First-principles data

compound & space group & system & theory & remark & result \\
\hline
NbV3Rh12 & Im-3m & on the lattice of V3SbRh12 & r2SCAN & - & density of electronic states g(E) within roughly 0.4 eV on either side of the Fermi level 0.668 states/eV per atom \\
Ir$_{2}$ZrSiGe & I4mm & - & PBEsol & - & density of electronic states g(E) within roughly 0.4 eV on either side of the Fermi level 0.359 states/eV per atom \\
Pd$_{2}$Ru$_{3}$Sc$_{6}$ & Immm & - & HSE06 & - & density of electronic states g(E) within roughly 0.4 eV on either side of the Fermi level 0.406 states/eV per atom; polycrystalline shear modulus in the Voigt-Reuss-Hill approximation 44.50 GPa; E$_{Hill}$ 119.1 GPa; VRH Poisson's ratio 0.339; polycrystalline longitudinal sound velocity 5.259 km s⁻¹; isotropic aggregate V$_{S}$ 2.598 km s⁻¹ \\
Fe$_{3}$B & I-42m & - & HSE06 & - & density of electronic states g(E) within roughly 0.4 eV on either side of the Fermi level 0.308 states/eV per atom; spin polarisation near the Fermi level -39.16 %; maximum local spin moment 3.061 μB \\
Ti2CrCN2 & Fmm2 & at 8 GPa & BLYP & - & density of electronic states g(E) within roughly 0.4 eV on either side of the Fermi level 0.315 states/eV per atom; maximum local spin moment 2.089 μB \\
CoPtAgAl3 & I4/mmm & - & PBEsol & - & density of electronic states g(E) within roughly 0.4 eV on either side of the Fermi level 0.401 states/eV per atom; spin polarisation near the Fermi level -11.68 %; polycrystalline shear modulus in the Voigt-Reuss-Hill approximation 46.10 GPa; E$_{Hill}$ 125.3 GPa; C11 234.2 GPa; C12 78.28 GPa \\
MnFe8Ni3 & Pmmm & - & HSE06 & - & density of electronic states g(E) within roughly 0.4 eV on either side of the Fermi level 0.275 states/eV per atom; spin polarisation near the Fermi level -11.94 %; maximum local spin moment 4.016 μB \\
Cd$_{2}$ZnV & P4/mmm & - & PBEsol & - & density of electronic states g(E) within roughly 0.4 eV on either side of the Fermi level 0.692 states/eV per atom \\
Mo$_{5}$Ge$_{3}$ & I4/mcm & uniaxially strained by -2.25% along [110], zero transverse strain & HSEsol & - & density of electronic states g(E) within roughly 0.4 eV on either side of the Fermi level 0.492 states/eV per atom \\
In$_{3}$Cu$_{12}$Fe & P4/mmm & +1.5% [100] uniaxial strain & HSE06 & doubtful: the run may have ended in a false, metastable or unconverged electronic or spin state & density of electronic states g(E) within roughly 0.4 eV on either side of the Fermi level 0.257 states/eV per atom; spin polarisation near the Fermi level -14.55 %; maximum local spin moment 3.053 μB \\
Ta3ReS6Se2 & Imm2 & - & r2SCAN & - & density of electronic states g(E) within roughly 0.4 eV on either side of the Fermi level 0.337 states/eV per atom \\
In$_{4}$Cu$_{4}$La$_{3}$ & I-43m & - & PBEsol & - & density of electronic states g(E) within roughly 0.4 eV on either side of the Fermi level 0.519 states/eV per atom \\
ordered Ir$_{3}$Sn$_{0.5}$Ge$_{0.5}$ & P4/nbm & - & MS1 & - & density of electronic states g(E) within roughly 0.4 eV on either side of the Fermi level 0.646 states/eV per atom \\
Fe$_{9}$Hf$_{2}$Sc & R-3m & (0001) in-plane biaxial strain of +1.5% & PBEsol & - & density of electronic states g(E) within roughly 0.4 eV on either side of the Fermi level 1.045 states/eV per atom; spin polarisation near the Fermi level -6.10 %; maximum local spin moment 1.897 μB; mean biaxial stress (tension positive) 4.255 GPa \\
Fe$_{2}$RuSr$_{3}$O$_{9}$ & P-3m1 & - & GAM & - & density of electronic states g(E) within roughly 0.4 eV on either side of the Fermi level 0.293 states/eV per atom; spin polarisation near the Fermi level 27.00 %; maximum local spin moment 3.470 μB \\
Y6As2SbBi3 & C2/m & at 1 GPa & r2SCAN & - & density of electronic states g(E) within roughly 0.4 eV on either side of the Fermi level 0.127 states/eV per atom \\
Mo$_{3}$AsP$_{2}$ & R32 & R32 configuration, 67% heteroatomic pairs & mTASK & - & density of electronic states g(E) within roughly 0.4 eV on either side of the Fermi level 0.370 states/eV per atom \\
Hf2Sn3Te10 & P-3m1 & -2% biaxial strain in the (0001) plane & r2SCAN+D3(BJ) & - & density of electronic states g(E) within roughly 0.4 eV on either side of the Fermi level 0.302 states/eV per atom; strain energy per atom 7.986 meV atom⁻¹; mean biaxial stress (tension positive) -2.077 GPa \\
ScCoC & P42/mmc & spins ferromagnetic & r2SCAN-L & - & density of electronic states g(E) within roughly 0.4 eV on either side of the Fermi level 0.554 states/eV per atom; spin polarisation near the Fermi level -17.65 % \\
In$_{8}$AlGaP$_{6}$Bi$_{4}$ & C2 & - & r2SCAN & - & density of electronic states g(E) within roughly 0.4 eV on either side of the Fermi level 0.064 states/eV per atom \\
In$_{5}$Ni & I4/mcm & - & HSE06 & - & density of electronic states g(E) within roughly 0.4 eV on either side of the Fermi level 0.276 states/eV per atom \\
Al$_{3}$B$_{5}$N$_{5}$P$_{3}$ & P3m1 & - & r2SCAN+rVV10 & - & density of electronic states g(E) within roughly 0.4 eV on either side of the Fermi level 0.280 states/eV per atom \\
Sn$_{3}$Cu$_{3}$Au$_{4}$Ni$_{2}$ & P3m1 & - & r2SCAN & doubtful: the cells may differ in a second way, such as a distortion that only some of them made, so their differences needn't come from the stated change & density of electronic states g(E) within roughly 0.4 eV on either side of the Fermi level 0.430 states/eV per atom \\
Ru5RhCo10 & C222 & - & optPBE-vdW & - & density of electronic states g(E) within roughly 0.4 eV on either side of the Fermi level 1.503 states/eV per atom; spin polarisation near the Fermi level -0.67 %; maximum local spin moment 1.004 μB \\
TiTa2NiAl8 & Fmmm & Fmmm order with 80% unlike pairs & r2SCAN & - & density of electronic states g(E) within roughly 0.4 eV on either side of the Fermi level 0.445 states/eV per atom; total energy with respect to the Pmm2-ordered phase 40.06 meV atom⁻¹ \\
Pt$_{8}$Co$_{2}$Mn & C2/m & - & r2SCAN & - & density of electronic states g(E) within roughly 0.4 eV on either side of the Fermi level 0.795 states/eV per atom; spin polarisation near the Fermi level -17.43 %; maximum local spin moment 3.978 μB \\
TiCo$_{6}$Si$_{4}$ & P-6m2 & - & r2SCAN & - & density of electronic states g(E) within roughly 0.4 eV on either side of the Fermi level 0.682 states/eV per atom \\
Zr2Ti2Ru3N7 & R3m & - & r2SCAN & - & density of electronic states g(E) within roughly 0.4 eV on either side of the Fermi level 0.284 states/eV per atom \\
Pt$_{2}$S$_{2}$SeTe & P2$_{1}$/m & - & optB88-vdW & - & density of electronic states g(E) within roughly 0.4 eV on either side of the Fermi level 0.275 states/eV per atom \\
CoHfSi & Pnma & (010) in-plane biaxial strain of -2% & rMS-RPBEl & - & density of electronic states g(E) within roughly 0.4 eV on either side of the Fermi level 0.668 states/eV per atom \\
Ni$_{2}$CoMg$_{5}$O$_{8}$ & P4/mmm & - & PBEsol & not the ground state & density of electronic states g(E) within roughly 0.4 eV on either side of the Fermi level 0.403 states/eV per atom; spin polarisation near the Fermi level -50.29 %; maximum local spin moment 1.977 μB \\
Ge$_{2}$Si$_{3}$C$_{2}$ & R3m & - & r2SCAN & - & density of electronic states g(E) within roughly 0.4 eV on either side of the Fermi level 0.121 states/eV per atom \\